ScFe4As2 (P4_2/mnm, tetragonal), (100) surface, 6.9 Å film by DFT (r2SCAN) -> density of states N(E) averaged over approximately EF ± 0.2 eV 0.523 states/eV per atom, spin polarisation in the vicinity of the Fermi level -29.98 %, maximum local spin moment 3.036 μ_B